Calculations on OH⁻ attack on a Sc(OH)2(H2O)-OSc(OH)2(H2O) cluster representing Sc2O3 with Sc–O bond rupture in aqueous medium (3 additional explicit water molecules, 1 M etchant, hydrolysis) with ωB97M-V/SMD//B3LYP-D4 (remark: this method missed its lab check; includes the metal's uptake of water; the metal may hold too few waters; forms with a further bridge, which can be much lower, were left out) yield an electronic energy of the Sc–O bond-breaking TS with respect to the isolated reactants of -139.7 kJ mol⁻¹ and a ΔE_elec of the product complex vs. separated reactants of -150.4 kJ mol⁻¹.